formula & system & theory & remark & result \\
\hline
a-InGaZnO (In:Ga:Zn = 4:2:3) & O atom (of a hydroxyl; neighbours Zn at 1.97 Å (which has 4 O), In at 2.11 Å (5 O); H at 0.967 Å; 0.97 Å from the defect) at interstitial H (charge +1; as a hydroxyl; nearest metals Zn at 2.5 Å, In at 2.6 Å, Ga at 2.6 Å, In at 3.3 Å and Ga at 3.4 Å), 1 eV broadening, energy scale calibrated to ZnO's measured peak & r2SCAN with a full core hole & not checked against measurements; a learned potential made the glass; includes a lasting rearrangement of the glass & X-ray absorption cross-section σ at O K-edge peak 1 of 2 1.25 Mb; cross section at the 2nd of 2 maxima in the O K-edge NEXAFS 0.57 Mb \\
non-crystalline In-Zn oxide of metal composition In:Zn = 5:1 & O atom (neighbours In at 2.03 Å (which has 6 O), In at 2.04 Å (5 O), In at 2.10 Å (5 O)), defect-free, quenched sample 3, 1 eV broadening, energy scale calibrated to ZnO's measured peak & r2SCAN with half a core hole & not checked against measurements; a learned potential made the glass & X-ray absorption cross-section σ at O K-edge peak 1 of 3 1.09 Mb; cross section at the 2nd of 3 maxima in the O K-edge NEXAFS 1.13 Mb; absolute height of the 3rd of 3 oxygen K-edge absorption peaks 0.45 Mb \\
am-InGaZnO4 & O atom (neighbours Ga at 1.86 Å (which has 4 O), In at 2.06 Å (5 O), In at 2.21 Å (6 O)), defect-free, quenched sample 8, rearranged to a lower form, 1 eV broadening, energy scale calibrated to ZnO's measured peak & r2SCAN with half a core hole & not checked against measurements; a learned potential made the glass & X-ray absorption cross-section σ at O K-edge peak 1 of 3 0.84 Mb; cross section at the 2nd of 3 maxima in the O K-edge NEXAFS 1.38 Mb; absolute height of the 3rd of 3 oxygen K-edge absorption peaks 0.56 Mb \\
amorphous Ga-Zn oxide (Ga:Zn = 1:5) & O atom (of a hydroxyl; neighbours Zn at 1.97 Å (which has 4 O), Zn at 1.98 Å (4 O), Zn at 2.46 Å (5 O); H at 0.971 Å; 0.97 Å from the defect) at interstitial H (charge +1; as a hydroxyl; nearest metals Zn at 2.3 Å, Zn at 2.3 Å, Zn at 2.5 Å, Zn at 2.6 Å and Zn at 2.6 Å), 1 eV broadening, energy scale calibrated to ZnO's measured peak & r2SCAN with half a core hole & not checked against measurements; a learned potential made the glass & oxygen K-shell absorption cross-section σ at the spectrum's only peak 1.43 Mb \\
non-crystalline In-Zn oxide of metal composition In:Zn = 1:5 & O atom (neighbours Zn at 1.86 Å (which has 4 O), Zn at 1.90 Å (4 O), Zn at 1.91 Å (5 O)), defect-free, quenched sample 6, rearranged to a lower form, 1 eV broadening, energy scale calibrated to ZnO's measured peak & LAK with a full core hole on r2SCAN geometries & not checked against measurements; a learned potential made the glass & X-ray absorption cross-section σ at O K-edge peak 1 of 4 0.89 Mb; cross section at the 2nd of 4 maxima in the O K-edge NEXAFS 0.72 Mb; absolute height of the 3rd of 4 oxygen K-edge absorption peaks 0.68 Mb; cross section at the 4th of 4 maxima in the O K-edge XANES 0.43 Mb \\
am-Ga2O3 & O atom (neighbours Ga at 1.88 Å (which has 4 O), Ga at 1.90 Å (4 O), Ga at 1.94 Å (4 O); 2.56 Å from the defect) at an O vacancy (charge 0; the missing O was bonded to 3 Ga; nearest metals Ga at 1.4 Å, Ga at 1.8 Å, Ga at 2.2 Å, Ga at 2.8 Å and Ga at 3.0 Å), 1 eV broadening, energy scale calibrated to ZnO's measured peak & LAK with a full core hole on r2SCAN geometries & not checked against measurements; a learned potential made the glass & X-ray absorption cross-section σ at O K-edge peak 1 of 4 1.32 Mb; cross section at the 2nd of 4 maxima in the O K-edge NEXAFS 0.74 Mb; absolute height of the 3rd of 4 oxygen K-edge absorption peaks 0.75 Mb; cross section at the 4th of 4 maxima in the O K-edge XANES 0.50 Mb \\
a-InGaZnO (In:Ga:Zn = 5:1:3) & O atom (neighbours Ga at 2.00 Å (which has 6 O), In at 2.14 Å (6 O), In at 2.19 Å (6 O), In at 2.25 Å (5 O)), defect-free, quenched sample 6, 1 eV broadening, energy scale calibrated to ZnO's measured peak & r2SCAN with half a core hole & not checked against measurements; a learned potential made the glass & X-ray absorption cross-section σ at O K-edge peak 1 of 5 1.01 Mb; cross section at the 2nd of 5 maxima in the O K-edge NEXAFS 0.87 Mb; absolute height of the 3rd of 5 oxygen K-edge absorption peaks 0.77 Mb; cross section at the 4th of 5 maxima in the O K-edge XANES 1.07 Mb; cross section at the 5th of 5 maxima in the O K-edge XANES 0.39 Mb \\
amorphous In-Ga-Zn oxide (In:Ga:Zn = 2:1:1) & O atom (neighbours Ga at 1.98 Å (which has 5 O), In at 2.11 Å (5 O), In at 2.20 Å (6 O), In at 2.32 Å (6 O)), defect-free, quenched sample 8, 1 eV broadening, energy scale calibrated to ZnO's measured peak & r2SCAN with a full core hole & not checked against measurements; a learned potential made the glass & X-ray absorption cross-section σ at O K-edge peak 1 of 2 1.13 Mb; cross section at the 2nd of 2 maxima in the O K-edge NEXAFS 0.85 Mb \\